Simulation summary

Crystal, Symmetry, Functional, Remark, Result
ILaN2Th, P21/m, r²SCAN+rVV10, -, volume per atom 25.6 Å3/atom
V2Cr2C3, C2/m, r²SCAN, -, average QTAIM atomic volume of V 8.6 Å3; average QTAIM atomic volume of Cr 10.3 Å3; average QTAIM atomic volume of C 10.3 Å3
BiMg4, I4/m, r²SCAN, -, Bader partial charge averaged over Mg sites 0.67 e; Bader partial charge averaged over Bi sites -2.70 e
Ca2LaNi3Pt6, R-3m, r²SCAN, -, spontaneous magnetization 0.089 T; spin polarization ratio at the Fermi level -14 %
Mg2AsN3, Cmc21, r²SCAN, -, compression modulus 141 GPa
NiPdGa2, P21, r²SCAN, -, C11 241 GPa; C12 112 GPa; C13 112 GPa; C22 250 GPa; C23 112 GPa; C33 233 GPa
La2Rh2Zn15, R-3m, r²SCAN, -, compression modulus 93 GPa
FeInLa3S7, P63, r²SCAN, -, Bader partial charge averaged over La sites 1.95 e; Bader partial charge averaged over Fe sites 1.08 e; Bader partial charge averaged over In sites 1.32 e; Bader partial charge averaged over S sites -1.18 e
GaPtY2, P4/mmm, r²SCAN, -, average QTAIM atomic volume of Y 15.6 Å3; average QTAIM atomic volume of Pt 29.3 Å3; average QTAIM atomic volume of Ga 27.4 Å3
CoPdY4, C2/c, r²SCAN, -, volume per atom 25.6 Å3/atom
VRuP, P-62m, r²SCAN, -, V 3d orbital occupancy per atom 3.9; V 3d-band center vs. EF (occupied states) -1.85 eV; Ru 4d orbital occupancy per atom 7.3; Ru 4d-band center vs. EF (occupied states) -3.12 eV; P 3p orbital occupancy per atom 3.6; P 3p-band center vs. EF (occupied states) -5.22 eV
AlScZn4, C2/m, r²SCAN, "metallic, and in good metals electrons carry most of the heat", K/G 2.65; longitudinal elastic wave velocity (vl) 4.78 km s⁻¹; vt 2.39 km s⁻¹; average elastic wave velocity vm 2.68 km s⁻¹; Debye temperature (ΘD) 318 K; minimum lattice thermal conductivity 0.84 W m⁻¹ K⁻¹